Computed values

harmonic transition-state theory on rev-vdW-DF2 run on the reaction NH3* + O* → NH2* + OH* on Ni/Si-terminated NiSi(010) (axes b < a < c) (remark: this method missed its lab check on barriers) finished: base-10 logarithm of the per-site forward rate constant in s⁻¹ at 200 °C and unit coverages = 7.3, base-10 logarithm of the per-site forward rate constant in s⁻¹ at 300 °C and unit coverages = 8.2, base-10 logarithm of the per-site forward rate constant in s⁻¹ at 400 °C and unit coverages = 8.8, log10 of the reverse rate constant in s⁻¹ at 300 °C, per site at unit coverages = 9.3
harmonic transition-state theory on optB88-vdW//rev-vdW-DF2 run on the reaction CHCHCHCHCCC* + O* → CCHCHCHCCC* + OH* on Mo(110) (remark: the same calculation in rev-vdW-DF2 missed its lab check on barriers) finished: base-10 logarithm of the per-site forward rate constant in s⁻¹ at 200 °C and unit coverages = -1.3, base-10 logarithm of the per-site forward rate constant in s⁻¹ at 300 °C and unit coverages = 1.2, base-10 logarithm of the per-site forward rate constant in s⁻¹ at 400 °C and unit coverages = 3.0, log10 of the reverse rate constant in s⁻¹ at 300 °C, per site at unit coverages = 7.0
harmonic transition-state theory on rev-vdW-DF2 run on reaction ScCp2* + AlH(CH3)2Cl* → Sc(CH3)Cp2* + AlH(CH3)Cl* on Al/Sc-terminated Al3Sc(111) (remark: this method missed its lab check on barriers; only an estimate, as no saddle converged) finished: base-10 logarithm of the per-site forward rate constant in s⁻¹ at 200 °C and unit coverages = 0.0, base-10 logarithm of the per-site forward rate constant in s⁻¹ at 300 °C and unit coverages = 2.1, base-10 logarithm of the per-site forward rate constant in s⁻¹ at 400 °C and unit coverages = 3.6, log10 of the reverse rate constant in s⁻¹ at 300 °C, per site at unit coverages = 5.0
harmonic transition-state theory on rev-vdW-DF2 run on Ru(cyclo-CCHCHCHCH)(C2H5)(CO)2* → Ru(C2H5)(CO)2* + cyclo-CCHCHCHCH* on Ru(10-15) (remark: this method missed its lab check on barriers) finished: log10 of the forward rate constant in s⁻¹ at 200 °C = 4.8, log10 of the forward rate constant in s⁻¹ at 300 °C = 6.4, log10 of the forward rate constant in s⁻¹ at 400 °C = 7.5, log10 of the reverse rate constant in s⁻¹ at 300 °C, per site at unit coverages = -0.8
harmonic transition-state theory on rev-vdW-DF2 run on elementary step AlH2I* → AlHI* + H* at the Al/Ir-terminated (110) surface of IrAl (remark: this method missed its lab check on barriers; a bond is so stretched that an adsorbate may be little more than its pieces) finished: log10 of the forward rate constant in s⁻¹ at 200 °C = 12.6, log10 of the forward rate constant in s⁻¹ at 300 °C = 12.8, log10 of the forward rate constant in s⁻¹ at 400 °C = 12.9, log10 of the reverse rate constant in s⁻¹ at 300 °C, per site at unit coverages = 9.9
harmonic transition-state theory on optB88-vdW//rev-vdW-DF2 run on Cl loss from adsorbed SiCl3N(C(CH3)(NCH(CH3)2))(CH(CH3)2) to give SiCl2N(C(CH3)(NCH(CH3)2))(CH(CH3)2)* and Cl* on the Si termination of NiSi2(111) (remark: the same calculation in rev-vdW-DF2 missed its lab check on barriers; a lower, chelated state may have been missed; the saddle is mainly another motion than the bond's breaking) finished: log10 of the forward rate constant in s⁻¹ at 200 °C = 3.6, log10 of the forward rate constant in s⁻¹ at 300 °C = 4.9, log10 of the forward rate constant in s⁻¹ at 400 °C = 5.8
harmonic transition-state theory on optB88-vdW//rev-vdW-DF2 run on the reaction Hf(N(CH3)2)2N* → Hf(N(CH3)2)N* + N(CH3)2* on Hf/N-terminated HfN(100) (remark: the same calculation in rev-vdW-DF2 missed its lab check on barriers; the saddle has no imaginary mode on a rigid slab; the program warned about an electronic state) finished: log10 of the forward rate constant in s⁻¹ at 200 °C = -1.5, log10 of the forward rate constant in s⁻¹ at 300 °C = 1.0, log10 of the forward rate constant in s⁻¹ at 400 °C = 2.8
harmonic transition-state theory on rev-vdW-DF2 run on the reaction NH2* + O* → NH* + OH* on Ir(211) (remark: this method missed its lab check on barriers; the barrier may be too low, as DFT didn't follow the whole path; a much lower path may exist) finished: base-10 logarithm of the per-site forward rate constant in s⁻¹ at 200 °C and unit coverages = -5.1, base-10 logarithm of the per-site forward rate constant in s⁻¹ at 300 °C and unit coverages = -2.0, base-10 logarithm of the per-site forward rate constant in s⁻¹ at 400 °C and unit coverages = 0.2, log10 of the reverse rate constant in s⁻¹ at 300 °C, per site at unit coverages = 0.7